p(2×1)-O/Mo(110) (0.5 ML, threefold hollow), surface Mo atom (bonded to O and 10 Mo, and to O of the adsorbate; 1.1 Å below the adsorbate-free surface's top heavy atom) beside intact adsorbed CF3COOH, θ = 0.89 nm⁻² | r2SCAN+rVV10 (remark: at best metastable, as a reacted form is lower) | bond length Mo-O 2.04 Å | shortest bond length Mo-Mo 2.61 Å | longest bond length Mo-Mo 3.17 Å | bond length Mo-O (to the adsorbate) 2.28 Å